- orthorhombic Sc₃MgAu₂ [No. 26]: DFT-r2SCAN intensity reflection coefficient at 450 nm 48 %, intensity reflection coefficient at 550 nm 45 %, intensity reflection coefficient at 633 nm 48 %, intensity reflection coefficient at 650 nm 49 %
- orthorhombic NbVCo [No. 38]: DFT-r2SCAN resistivity × MFP, worst axis 25.8 ×10⁻¹⁶ Ω m²